{"compound": "a-SiO2 slab with a surface OH concentration of 4.1 per nm²", "system": "reaction O-H* + O-Nb(OEt)4* → (O)2Nb(OEt)3* + EtOH (later ligand exchange; following O-H* + Nb(OEt)5 → O-Nb(OEt)4* + EtOH; the grafted Nb is bonded to one O and one OH of the surface), 1.45 nm² cell", "method": "HSE06-D3(BJ)//r2SCAN+rVV10", "remark": "r2SCAN+rVV10 missed its lab check on barriers; one patch of a glass that a learned potential made", "barrier height ΔE‡ [eV]": 0.34, "back-reaction barrier from the surface-bound products [eV]": 0.92, "overall activation energy (maximum energy increase from any state to any later state, including desorption) [eV]": 1.32}
{"compound": "otherwise H-terminated Ge(110)", "system": "reaction C2H4(g) → C2H4* (addition to dangling bonds; one C atom bonds to each site) at two top atoms that face each other across a trough (bare Ge and bare Ge), 1.36 nm² cell", "method": "RPBE//r2SCAN+rVV10", "remark": "r2SCAN+rVV10 missed its lab check on barriers", "transition-state energy relative to the adsorbed state [eV]": 0.06, "ETS − E(separated reactants) [eV]": 0.12, "activation energy of the reverse reaction [eV]": 1.47, "max(Ej − Ei) over all states i and later states j of the reaction path [eV]": 0.12}